Simulation summary

We ran PBE+D3(BJ) on hexagonal NbS8W3 [No. 187] ((0001)-plane biaxial strain: -3%, cell clamped out of plane) and found that its mean distance to the nearest neighbour is 2.401 Å, its shortest distance from Nb to its first shell of neighbours is 2.423 Å and its longest distance from Nb to its first shell of neighbours is 2.423 Å. When PtNi3SiGe3 [Pm] (on the lattice of CoNi3SiGe3) is calculated with r2SCAN, the mean distance to the nearest neighbour is 2.314 Å and the mean distance from the Pt site to its 10 nearest neighbours is 2.571 Å. When Cu3GeO4 [Cm] (on the lattice of Sn3GeO4) is calculated with rVV10, the mean distance to the nearest neighbour is 1.901 Å and the mean distance from the Cu site to its 4 nearest neighbours is 2.114 Å. When rhombohedral Co3FeMnNi3 [No. 166] ((0001)-plane biaxial strain: +1.6%, cell clamped out of plane) is calculated with PBEsol, the mean distance to the nearest neighbour is 2.484 Å, the shortest distance from Fe to its first shell of neighbours is 2.484 Å and the longest distance from Fe to its first shell of neighbours is 2.500 Å. When TaCl2I2 [Immm] (+6.75% shear strain between [010] and [100]) is calculated with r2SCAN+D3(BJ), the mean distance to the nearest neighbour is 2.521 Å, the shortest distance from I to its first shell of neighbours is 2.751 Å and the longest distance from I to its first shell of neighbours is 2.900 Å. When cubic HfMo4Zr [No. 216] (uniaxial [001] strain of -3%, laterally clamped) is calculated with PBE, the mean distance to the nearest neighbour is 2.785 Å, the shortest distance from Hf to its first shell of neighbours is 3.069 Å and the longest distance from Hf to its first shell of neighbours is 3.254 Å. When monoclinic AgBi3Na2S6 [No. 12] ((001)-plane biaxial strain: +1%, cell clamped out of plane) is calculated with PBE, the mean distance to the nearest neighbour is 2.845 Å, the shortest distance from Na to its first shell of neighbours is 2.932 Å and the longest distance from Na to its first shell of neighbours is 2.988 Å. We ran PBEsol on a 2D sheet of molybdenum trioxide (strained +1.2% along both in-plane axes) and found that its mean distance to the nearest neighbour is 1.763 Å, its height between the outermost atoms is 6.195 Å, its shortest distance from Mo to its first shell of neighbours is 1.673 Å and its longest distance from Mo to its first shell of neighbours is 2.163 Å. When orthorhombic Re7W [No. 47] (uniaxial [100] strain of +3%, laterally clamped) is calculated with PBEsol, the mean distance to the nearest neighbour is 2.733 Å, the shortest distance from W to its first shell of neighbours is 2.755 Å and the longest distance from W to its first shell of neighbours is 2.836 Å. We ran PBEsol on 2H-silver nickelate [No. 194] (in the AuNiO2 lattice) and found that its mean distance to the nearest neighbour is 1.969 Å and its mean distance from the Ag site to its 2 nearest neighbours is 2.076 Å. We ran PBEsol on hexagonal LaPd5 [No. 191] (in the LaCo5 lattice) and found that its mean distance to the nearest neighbour is 2.503 Å and its mean distance from the Pd site to its first shell of neighbours is 2.446 Å. We ran PBE on orthorhombic LaNaO6Zr2 [No. 44] (+5.4% [010]/[001] shear strain) and found that its mean distance to the nearest neighbour is 2.153 Å, its shortest distance from La to its first shell of neighbours is 2.365 Å and its longest distance from La to its first shell of neighbours is 2.474 Å. When tetragonal PdSn2 [No. 139] (in the Bi2Pd lattice) is calculated with rev-vdW-DF2, the mean distance to the nearest neighbour is 2.928 Å and the mean distance from the Sn site to its 4 nearest neighbours is 2.928 Å. We ran PBEsol on hexagonal C2SiW [No. 186] ((11-20)-plane biaxial strain: -3%, cell clamped out of plane) and found that its mean distance to the nearest neighbour is 1.884 Å, its shortest distance from Si to its first shell of neighbours is 1.827 Å and its longest distance from Si to its first shell of neighbours is 1.881 Å. We ran PBE on Sc2AlGaO6 [Cm] (+2.4% biaxial strain in the (010) plane, other dimensions held) and found that its mean distance to the nearest neighbour is 1.965 Å, its shortest distance from Ga to its first shell of neighbours is 1.874 Å and its longest distance from Ga to its first shell of neighbours is 1.973 Å. When tetragonal zirconium silicate [No. 125] (+3% [100]/[001] shear strain) is calculated with r2SCAN, the mean distance to the nearest neighbour is 1.748 Å, the shortest distance from Si to its first shell of neighbours is 1.657 Å and the longest distance from Si to its first shell of neighbours is 1.665 Å. We ran PBE on RuCo2Cu [Cm] (+3% biaxial strain in the (100) plane, other dimensions held) and found that its mean distance to the nearest neighbour is 2.546 Å and its shortest distance from Cu to its first shell of neighbours is 2.586 Å. We ran r2SCAN on TaO2 [I41/amd] (on the lattice of TiO2) and found that its mean distance to the nearest neighbour is 1.899 Å and its mean distance from the Ta site to its 6 nearest neighbours is 2.016 Å. When trigonal Ba2S6SiV [No. 164] (in the Ba2TiVS6 lattice) is calculated with PBEsol, the mean distance to the nearest neighbour is 2.516 Å and the mean distance from the Si site to its 6 nearest neighbours is 2.304 Å. We ran PBEsol on BaCaTi2O6 [P4/mmm] (+2.25% uniaxial strain along [100], other dimensions held) and found that its mean distance to the nearest neighbour is 2.110 Å, its shortest distance from Ca to its first shell of neighbours is 2.684 Å and its longest distance from Ca to its first shell of neighbours is 2.802 Å. When tetragonal Ba2O6SnTi [No. 123] (in the Pb2SnTiO6 lattice) is calculated with PBEsol, the mean distance to the nearest neighbour is 2.136 Å and the mean distance from the Ba site to its 12 nearest neighbours is 2.830 Å. When tetragonal Co2Fe5NiPt2 [No. 123] (uniaxial [110] strain of +2%, laterally clamped) is calculated with PBEsol, the mean distance to the nearest neighbour is 2.483 Å, the shortest distance from Ni to its first shell of neighbours is 2.489 Å and the longest distance from Ni to its first shell of neighbours is 2.690 Å. When VSeS [P-6m2] (on the lattice of WSeS) is calculated with PBE+D3(BJ), the mean distance to the nearest neighbour is 2.402 Å and the mean distance from the V site to its 6 nearest neighbours is 2.415 Å. We ran PBE on cubic aluminum arsenide (+1.5% [001]/[110] shear strain) and found that its mean distance to the nearest neighbour is 2.475 Å, its shortest distance from Al to its first shell of neighbours is 2.475 Å and its longest distance from Al to its first shell of neighbours is 2.490 Å.